DFT results

tetragonal Au2Rb3Br [I4/mmm] by a model fitted to full electron-phonon transport (PBEsol, on bands fitted to HSE06's, with spin-orbit coupling) => optimised power factor S²σ for hole doping (directional mean, model calibrated on full matrix elements) 5.1 μW/(cm K²)
hexagonal Al3Ca [P6_3/mmc] by r2SCAN meta-GGA => shear modulus of elasticity 36 GPa, Young's modulus (Y) 92 GPa
orthorhombic Hg2As3P [P2_12_12_1], temperature: 600, bands: hse06, carriers: holes, doping: 19 by r2SCAN's bands fitted to HSE06's (with spin-orbit coupling) => band gap used in the calculation (HSE06 with spin-orbit coupling) 0.83 eV
BeGa2O4 [Pnma], carriers: holes by HSE06 with spin-orbit coupling where it matters, averaged at 300 K, over all directions => HSE06 mean hole effective mass m_h* 1.56 m0
Li2RhH3 [Immm] by r2SCAN meta-GGA => bulk modulus B 75 GPa
cubic Al2BeSe4 [Fd-3m], (111) surface by r2SCAN meta-GGA => surface energy 0.3 J/m^2
cubic Be3Ca3Te2O12 [Ia-3d] by r2SCAN meta-GGA => net magnetic moment μ 0.0 μB per atom
B19 IrMo, spin-orbit: if heavy by Ziman's formula (on r2SCAN's electron-phonon coupling, with PBEsol's spin-orbit correction) => phonon-limited TCR at room temperature (r2SCAN, including any SOC correction) 0.371 % per K
monoclinic Y2Ge2O7 [C2/m] by r2SCAN+rVV10 => net magnetic moment μ 0.0 μB per atom
monoclinic HgCu2Rb4O4 [C2/m] by r2SCAN+U, from the elastic constants => compressional wave speed in the polycrystal 2.97 km/s, v_t (polycrystal) 1.51 km/s, Debye characteristic temperature from elastic data 176 K
orthorhombic Al5Ge3 [Pmma] by r2SCAN meta-GGA => density ρ 3.92 g/cm3, ΔE vs. competing phases 45 meV per atom, crystal binding energy relative to isolated atoms 3.65 eV/atom, N(E_F) 0.27 per eV per atom
KRh2As2 [I4/mmm] by r2SCAN meta-GGA => E_form -0.7 eV/atom
orthorhombic Pb2Sb2O7 [Ima2] by HSE06 hybrid DFT => calculated smallest valence-to-conduction band separation at the same k-point 3.34 eV
MgTe [F-43m] by r2SCAN with the gap of HSE06, with independent particles => thin-film extinction coefficient (k) at λ = 532 nm 0.00, index of refraction of the film at 532 nm 2.44
monoclinic SnSr3I2 [C2/m] by HSE06 hybrid DFT => calculated energy band gap 0.7 eV
orthorhombic SnSr2 [Pnma] by HSE06 hybrid DFT => calculated energy band gap 0.6 eV
NaSrHgBi [P4/nmm] by HSE06 hybrid DFT => calculated energy band gap 0.7 eV
monoclinic V3Cr3Fe2Li4O16 [Cm] by r2SCAN+U => E_form -2.3 eV/atom
hexagonal Ir3Mg2Si [P6_3/mmc], (10-11) surface by r2SCAN meta-GGA => surface energy 1.7 J/m^2
orthorhombic Nb2BaO6 [Pbcn], temperature: 300, mass of: Ba, mass: 207.2 by Boltzmann equation in the hybrid HSE06, with Ba's mass set to 207.2 => average lattice thermal conductivity at room temperature from the Boltzmann transport equation (HSE06, mass of one element changed) 1.90 W m⁻¹ K⁻¹, phonon thermal conductivity κ_ph in the best heat-conducting direction at room temperature from HSE06 Boltzmann transport, with the mass of one atomic species altered 2.68 W m⁻¹ K⁻¹, lowest directional κ_L at room temperature from the HSE06 phonon Boltzmann transport equation with one element's mass modified 1.27 W m⁻¹ K⁻¹, lattice thermal conductivity anisotropy ratio κ_max/κ_min at room temperature (BTE, HSE06, one element's mass changed) 2.11, HSE06-BTE mean phonon thermal conductivity κ_ph at room temperature with no isotope disorder and the mass of one element substituted 1.92 W m⁻¹ K⁻¹, mean frequency-normalised phonon broadening at room temperature from HSE06 Boltzmann transport with one element's atomic mass artificially changed 3.14 %
AlSbO4 [I41md], temperature: 300 by Boltzmann equation in PET-MAD, on a structure that the potential relaxed and DFT didn't => average κ_L at room temperature (MLIP, BTE) 27.08 W m⁻¹ K⁻¹, κ_L along the highest-κ_L direction (BTE, MLIP, 300 K) 32.38 W m⁻¹ K⁻¹, κ_L along the lowest-κ direction at room temperature (MLIP, BTE) 24.43 W m⁻¹ K⁻¹, max/min LTC anisotropy at room temperature (MLIP-BTE) 1.33, mean phonon thermal conductivity κ_ph at room temperature for isotopically pure material (Boltzmann transport, machine-learned force field) 27.29 W m⁻¹ K⁻¹, MLIP-predicted mean relative line width of the phonon modes at room temperature from the Peierls-Boltzmann equation 0.77 %
orthorhombic FeBaN3 [Amm2] by HSE06 hybrid DFT => calculated energy band gap 0.5 eV
hexagonal ZnNi3Si2 [P6/mmm] by r2SCAN meta-GGA => net magnetic moment μ 0.0 μB per atom
Ta5VRe4 [P4/mmm], (110) surface by r2SCAN meta-GGA => surface energy 3.2 J/m^2
Ca2Mg2(CN2)N2 [P63/mmc] by HSE06 hybrid DFT => E_form -0.8 eV/atom
monoclinic Mo2CuO7 [C2] by r2SCAN meta-GGA => lowest optic-mode frequency ω_opt,min 49 1/cm
rhombohedral NbAgO3 [R-3] by r2SCAN meta-GGA => E_form -2.1 eV/atom
trigonal Ta5C4SCl [P3m1] by DFT (PBEsol) => V/N 13 Å³ per atom
CuGaCl4 [P-42c] by r2SCAN+U+rVV10 => density ρ 3.20 g/cm3, ΔE vs. competing phases -48 meV per atom
orthorhombic GaInP2 [Pmn2_1] by HSE06 hybrid DFT => V/N 23 Å³ per atom
rhombohedral LuNaO2 [R-3m] by r2SCAN meta-GGA => E_form -3.1 eV/atom
SiC [Pnnm] by DD-RSH-CAM => calculated DD-RSH-CAM E_g(min. direct) − E_g(fundamental) 0.46 eV